{"formula": "a-Ga-Zn-O (cation ratio Ga:Zn = 1:5)", "case": "O atom (neighbours Ga at 1.88 Å (which has 4 O), Ga at 1.93 Å (3 O), Zn at 2.07 Å (4 O), Zn at 2.09 Å (4 O); 3.27 Å from the defect) at an O vacancy holding one H (charge 0; as H on metal; the missing O was bonded to 1 Ga and 2 Zn; nearest metals Ga at 1.8 Å, Zn at 1.9 Å, Zn at 1.9 Å, Zn at 3.2 Å and Zn at 3.3 Å)", "xc": "LAK on r²SCAN geometries", "remark": "not checked against measurements; a learned potential made the glass; it may ionize in a larger cell; this form is never the stable one in HSE06", "¹⁷O isotropic hfcc [MHz]": -99.0, "principal value of A(¹⁷O) with the smallest magnitude [MHz]": -89.0, "¹⁷O hyperfine principal value (intermediate in magnitude) [MHz]": -90.0, "principal value of A(¹⁷O) with the largest magnitude [MHz]": -119}
{"formula": "amorphous InGaZnO4 with a low mass density of 5.24 g cm⁻³", "case": "O atom (neighbours Ga at 1.82 Å (which has 4 O), In at 2.10 Å (4 O), In at 2.12 Å (5 O); 3.36 Å from the defect) at an O vacancy with one H 3.8 Å away (charge 0; as H on metal; the missing O was bonded to 1 In and 2 Zn; the metals nearest to the vacant site are Zn at 1.8 Å, In at 1.9 Å, Zn at 2.1 Å, Zn at 2.5 Å and Zn at 3.2 Å)", "xc": "LAK on r²SCAN geometries", "remark": "not checked against measurements; a learned potential made the glass; this form is never the stable one in HSE06", "¹⁷O isotropic hfcc [MHz]": -57.2, "principal value of A(¹⁷O) with the smallest magnitude [MHz]": -46.8, "¹⁷O hyperfine principal value (intermediate in magnitude) [MHz]": -47.0, "principal value of A(¹⁷O) with the largest magnitude [MHz]": -77.7}
{"formula": "amorphous multicomponent oxide with In, Ga and Zn cations in a mole ratio of 1:4:1", "case": "O atom (neighbours Ga at 1.85 Å (which has 4 O), Zn at 2.01 Å (4 O), Zn at 2.07 Å (5 O); 3.06 Å from the defect) at an O vacancy holding one H (charge 0; as H on metal; the missing O was bonded to 1 In, 1 Ga and 1 Zn; nearest metals Zn at 2.3 Å, Ga at 2.4 Å, In at 2.6 Å, Ga at 2.9 Å and Zn at 3.1 Å)", "xc": "LAK on r²SCAN geometries", "remark": "not checked against measurements; a learned potential made the glass; this form is never the stable one in HSE06", "¹⁷O isotropic hfcc [MHz]": -104, "principal value of A(¹⁷O) with the smallest magnitude [MHz]": -85.0, "¹⁷O hyperfine principal value (intermediate in magnitude) [MHz]": -86.0, "principal value of A(¹⁷O) with the largest magnitude [MHz]": -140}
{"formula": "a-Ga-Zn-O (cation ratio Ga:Zn = 2:1)", "case": "O atom (neighbours Ga at 1.81 Å (which has 4 O), Ga at 1.85 Å (3 O), Zn at 1.99 Å (4 O); 3.6 Å from the defect) at an O vacancy holding one H (charge 0; as H on metal; the missing O was bonded to 2 Ga and 1 Zn; nearest metals Ga at 1.7 Å, Ga at 1.9 Å, Zn at 2.0 Å, Zn at 3.1 Å and Ga at 3.3 Å)", "xc": "HSE06 on r²SCAN geometries", "remark": "not checked against measurements; a learned potential made the glass; it may ionize in a larger cell; this form is never the stable one in HSE06", "¹⁷O isotropic hfcc [MHz]": -106, "principal value of A(¹⁷O) with the smallest magnitude [MHz]": -98.0, "¹⁷O hyperfine principal value (intermediate in magnitude) [MHz]": -98.0, "principal value of A(¹⁷O) with the largest magnitude [MHz]": -121}
{"formula": "amorphous multicomponent oxide with In, Ga and Zn cations in a mole ratio of 4:2:3", "case": "O atom (neighbours Zn at 1.91 Å (which has 4 O), Zn at 1.97 Å (4 O), In at 2.15 Å (5 O), In at 2.36 Å (6 O); 2.5 Å from the defect) at an O vacancy with one H 3.5 Å away (charge 0; as H on metal; the missing O was bonded to 1 In, 1 Ga and 2 Zn; the metals nearest to the vacant site are In at 1.7 Å, In at 2.2 Å, In at 2.3 Å, Zn at 2.9 Å and Ga at 3.4 Å)", "xc": "HSE06 on r²SCAN geometries", "remark": "not checked against measurements; a learned potential made the glass; this form is never the stable one in HSE06", "¹⁷O isotropic hfcc [MHz]": -23.7, "principal value of A(¹⁷O) with the smallest magnitude [MHz]": -16.0, "¹⁷O hyperfine principal value (intermediate in magnitude) [MHz]": -16.1, "principal value of A(¹⁷O) with the largest magnitude [MHz]": -39.1}
{"formula": "a-In-Ga-O (cation ratio In:Ga = 1:5)", "case": "O atom (neighbours Ga at 1.87 Å (which has 5 O), Ga at 1.89 Å (4 O), In at 2.26 Å (6 O); 4.05 Å from the defect) at an O vacancy holding one H (charge 0; as H on metal; the missing O was bonded to 1 In and 2 Ga; nearest metals Ga at 1.9 Å, In at 2.2 Å, Ga at 2.3 Å, Ga at 3.1 Å and Ga at 3.5 Å)", "xc": "HSE06 on r²SCAN geometries", "remark": "not checked against measurements; a learned potential made the glass; this form is never the stable one in HSE06", "¹⁷O isotropic hfcc [MHz]": -49.8, "principal value of A(¹⁷O) with the smallest magnitude [MHz]": -40.8, "¹⁷O hyperfine principal value (intermediate in magnitude) [MHz]": -40.9, "principal value of A(¹⁷O) with the largest magnitude [MHz]": -67.6}